Simulation summary

[DFT-HSE06] La₆Co₂N [C2/m, No. 12], (110) face, 14.9 Å film: DOS within ~0.2 eV of EF = 0.708 states/eV per atom
[PET-OMAD-S (machine-learned potential)] NbW₂S₃Te₃ [Cm, No. 8], nitrogen replacing sulfur (site 2 of 3), 1 in 9 (remark: doubtful: it includes the strain energy of another functional's geometry): substitution energy = 1.34 eV
[optPBE-vdW] Zr₂TiN₂ [C2/m, No. 12], neutral titanium-on-zirconium antisite (4-fold site), 30-atom cell, from the pure elements (remark: doubtful: it includes the strain energy of another functional's geometry): formation energy = 0.15 eV
[DFT-r2SCAN] W₂Rh₉Ga [P4/mmm, No. 123], zirconium replacing tungsten, 1 in 8: unit-cell parameter a = 3.838 Å, lattice parameter c = 11.48 Å, average distance from the dopant site to its 12 nearest neighbors = 2.766 Å, volumetric strain based on volume per atom = 0.612 %
[DFT-PBEsol] ordered Mg₀.₅Zn₀.₅Ag [Fm3̄m, No. 225], lead replacing magnesium, 1 in 8: DOS within ~0.4 eV of EF = 0.259 states/eV per atom
[DFT-PBEsol] ZnHgV₂O₇ [C2, No. 5]: median energy of optical excitations = 5.375 eV, Zn₂V₂O₇–Hg₂V₂O₇ mixing energy (C2/m endmembers as reference) = -1.518 meV per atom
[HSE06+D3] ordered Hf₀.₆Zr₀.₄Se₂ [C2/m, No. 12]: V/N = 25.7 Å3/atom
[DFT-r2SCAN] InGa₆As₇ [R3m, No. 160], neutral arsenic monovacancy (site 6 of 7), 42-atom cell: mean radial shift ⟨Δr⟩ of the defect's first neighbours (negative if inward) = -0.189 Å, largest atomic shift in the host crystal = 0.636 Å
[DFT-r2SCAN] TaSi₃Ge₄ [P4̄3m, No. 215]: V/N = 22.6 Å3/atom
[PET-OMAD-S+D3(BJ) (machine-learned potential)] ordered In₀.₈Ga₀.₂As₀.₆Sb₀.₄ [Cm, No. 8]: Debye temperature (elastic) = 219.9 K
[r²SCAN+rVV10] Co4N [Pm-3m], Si substituting for Co (12-fold site), 1 in 28: DOS within ~0.4 eV of EF = 0.793 states/eV per atom, DOS spin polarization near EF = -74.04 %, total spin moment ms of the cell = 43.32 μB, largest atomic spin magnetic moment = 2.099 μB
[r²SCAN+D3(BJ)-ATM] Na₂IrF₆ [P3̄1m, No. 162]: largest atomic spin magnetic moment = 0.604 μB
[MACE-MPA-0 (machine-learned potential)] Y6Rh5Ga [Immm] (remark: without LO-TO splitting): highest phonon wavenumber at q = 0 (without LO–TO splitting) = 174 cm^-1
[DFT (LDA)] USiS [P4/nmm], (100) surface, 7.4 Å film: magnetic moment = 0.60 Bohr magnetons per atom
[DFT-PBEsol] ordered Cd₀.₁₂₅Zn₀.₈₇₅O [P3m1, No. 156], neutral oxygen monovacancy (site 5 of 8), 64-atom cell, from the pure elements: formation energy = 3.86 eV
[DFT-r2SCAN] SrLaZn₂Si₂, film, in (112̄0) orientation,, about 8 Å thick (on the ordered crystal's own axes): work function φ = 3.31 eV